First-principles data

ordered AlSb$_{0.5}$As$_{0.5}$ (P-4m2, #115), point defect Rh$_{Al}$, an ordered alloy, in the growth that favours it most, with chemical potentials relative to the elements of -1.83 eV for Rh and -0.48 eV for Al
functional: r2SCAN+rVV10 with HSE06 band edges
remark: not checked against measurements
E$_{form}$ at the VBM (q = +2): 2.71 eV
E$_{form}$ at the VBM (q = +1): 2.72 eV
E$_{form}$ at the VBM (q = 0): 3.06 eV
E$_{form}$ at the VBM (q = -1): 4.23 eV
E$_{form}$ at the VBM (q = -2): 5.90 eV
formation energy (E$_F$ = E$_g$/2): 3.06 eV

alpha-Al$_2$O$_3$, Ca$_{Al}$-F$_{O}$ complex, charge +1, spin 1/2, about C1 symmetry, nucleus: Al with 6 O at 1.83 to 1.98 Å, 3.28 Å from the atom with the most spin
functional: r2SCAN on HSE06 geometries
remark: the isotropic part lacks core polarization
a$_{iso}$(²⁷Al): -11.2 MHz
²⁷Al anisotropic hyperfine constant b (A∥ = a + 2b): 0.80 MHz

pristine Co(0001), S atom (bonded to H and C, and to 2 Co of the surface) of intact adsorbed PhSH, coverage 1.19 per nm²
functional: r2SCAN+rVV10
remark: at best metastable, as a reacted form is lower
S-H bond distance: 1.38 Å
S-C bond distance: 1.77 Å
minimum adsorbate–substrate bond length d(S–Co): 2.23 Å
d$_{max}$(S–Co_surf): 2.25 Å
z coordinate relative to the highest non-hydrogen atom of the slab without adsorbate: 1.9 Å

ordered Hf$_{0.5}$Zr$_{0.5}$O$_2$ (Pc, #7), point defect Rh$_{Hf}$, net spin 0 μB at charge -3 and 1 μB at charge -4, in a metastable form at charge -3
functional: HISS
remark: it has rearranged away from the named sites; one charge is never the lowest (negative U); this method missed its lab check
(−3/−4) defect level above the top of the valence band: 5.50 eV
(−3/−4) defect level below the bottom of the conduction band: 0.99 eV

reaction PH$_2$(NiPr$_2$)(g) → PH$_2$(g) + NiPr$_2$(g)
functional: r2SCAN-D4//ωB97X-D3(BJ)
remark: not checked against measurements
BDE at 0 K: 2.39 eV

reaction Ru(dmbd)(CO)3(g) + 2 HCHO(g) → Ru(s) + 3 C2H2(g) + 5 CO(g) + 4 H2(g), dmbd: 2,3-dimethylbutadiene
functional: r2SCAN+rVV10//rev-vdW-DF2
remark: this method missed its lab check, putting depositions too far uphill
reaction energy (electronic): 12.22 eV
reaction free energy ΔG(T = 200 °C, p$_i$ = 1 bar for each gas): 4.94 eV
reaction free energy ΔG(T = 300 °C, p$_i$ = 1 bar for each gas): 3.67 eV
reaction free energy ΔG(T = 400 °C, p$_i$ = 1 bar for each gas): 2.40 eV

anatase (TiO$_2$), point defect Cr$_{Ti}$, charge 0, spin 1, about C2v symmetry, nucleus: Cr with 6 O at 1.77 to 2.06 Å, part of the defect and with the most spin
functional: DD-PBE0 on HSE06 geometries
remark: transition-metal guests' couplings missed their lab check; the orbital term is left out, and may be large
isotropic component of the chromium-53 hyperfine tensor: 29.2 MHz
axial part (A∥ − A$_{iso}$)/2 of the ⁵³Cr hyperfine tensor: -13.0 MHz

amorphous 5:1:6 indium-gallium-zinc oxide, In atom (bonded to 5 O and 1 H; to 5 O without the defect; 2.05 Å from the defect) at an O vacancy holding one H (charge +1; as H on metal; the missing O was bonded to 2 In and 2 Zn; nearest metals In at 1.8 Å, In at 2.1 Å, Zn at 2.4 Å, Zn at 2.7 Å and Zn at 2.9 Å)
functional: HSE06 on r2SCAN geometries
remark: such values missed their lab check, which had only other elements; a learned potential made the glass; includes a lasting rearrangement of the glass
QCC C_Q for In-115: 200 MHz

ordered Mg$_{0.75}$Cd$_{0.25}$Te (P-43m, #215), point defect Ir$_{Mg}$, an ordered alloy
functional: HSE06
free-to-bound emission linewidth at 300 K (hole capture in charge state -1): 0.32 eV

tetragonal TiSrO$_3$ (I4/mcm, #140), Al$_{Ti}$-H$_{i}$ complex, charge 0, C1 but nearly Cs symmetry, local vibrational mode: the highest of 3, mainly a stretch of O-H
functional: r2SCAN
remark: the perfect host has unstable modes in r2SCAN
deuterium isotopic shift Δν in the harmonic approximation (D substituted for the defect H): -978.6 cm^-1
harmonic frequency ratio r = ω(H)/ω(D) for deuterium substitution of the defect's hydrogen: 1.374
¹⁶O → ¹⁸O isotope shift of the harmonic frequency for an O atom 0.97 Å from the defect H atom: -11.5 cm^-1

hydroxylated monoclinic ZrO$_2$(001) slab carrying 7.5 bridging OH groups per square nanometer, gain peak (mostly the O-H stretch of hydrogen-bonded OH bonded to two Zr) in the infrared difference spectrum (after less before, reacting groups only, field normal to the surface, 20 cm-1 line width) of the step O-H* + HfCl4 → O-HfCl3* + HCl, 1.1 nm² cell
functional: r2SCAN+rVV10
remark: such values missed their lab check in r2SCAN+rVV10; the product may have lower forms
ν̃_harm: 3262 cm^-1

Nb_n cluster (n = 6) adsorbed on a 1T-phase PtSe$_2$ monolayer, lowest form found, unreacted with the surface
functional: HSE06+D3(BJ)//r2SCAN+rVV10
remark: the same calculation in r2SCAN+rVV10 missed its lab check; a much lower form may have been missed; a larger cell may hold a lower, longer shape; rests on an intact structure that is metastable against reacting with the surface; the program warned about an electronic state; the flat form isn't level
average binding energy per atom of the supported cluster, free-atom reference (positive = bound): 4.80 eV